DFT results

When Cd2Zn3O5 (Imm2) is calculated with MACE-MPA-0 (machine-learned potential), the average volume per atom is 14.0 Å^3/atom.
When Mg3ZnSe4 (Cmmm) is calculated with PET-OMAD-S (machine-learned potential), the average volume per atom is 19.8 Å^3/atom.